First-principles data

| compound | case | theory | Wiberg bond index (WBI) for Hf–N(ammonia) | min. Hf–O(hydroxo) Wiberg bond order (WBO) | Hf–OH Wiberg bond order (highest value) | Hf–O(water) Wiberg bond order |
|---|---|---|---|---|---|---|
| [Hf(NH₃)(OH)₄(H₂O)] species in an aqueous medium | distorted octahedral, singlet | ωB97M-V/SMD//B3LYP-D4 with no outer waters | 0.32 | 0.75 | 0.83 | 0.28 |